delafossite copper aluminum oxide (space group R3̄m) (gap: HSE06, wavelength: 589, thickness: 500) was studied in an independent-particle absorption spectrum (r²SCAN, shifted to HSE06's gap), where its Abbe number equals 14.7. CsAlSiO₄ (space group P31c) (gap: HSE06, wavelength: 589, thickness: 500) was studied in an independent-particle absorption spectrum (r²SCAN, shifted to HSE06's gap), where its Abbe number equals 72.3. Ruddlesden-Popper SrLa₂Al₂O₇ (gap: HSE06, wavelength: 589, thickness: 500) was studied in an independent-particle absorption spectrum (r²SCAN, shifted to HSE06's gap), where its Abbe number equals 48.7.